First-principles data

PtAgCu3 (I4mm), neutral H interstitial, 25-atom cell by r²SCAN+SOC (remark: doubtful) -> density of states within about 0.4 eV of the Fermi level 0.358 states/eV per atom